A sheet of 2H-SnS2 (#164) (1L) was studied in rVV10, where its cleavage energy equals 0.34 J/m².
an orthorhombic Cu2GeSe3(100) slab (film thickness 8.1 Å) was studied in GGA-PBE (remark: doubtful), where its density of states N(E) averaged over approximately EF ± 0.2 eV equals 0.152 states/eV per atom.
ScTi2N3 (Immm) was studied in PET-OMAD-S (machine-learned potential), where its E_form equals -2.01 eV/atom.
Within GGA-PBEsol, Al6As2PSb3 (Cm) is found to have an E_form of -0.24 eV/atom.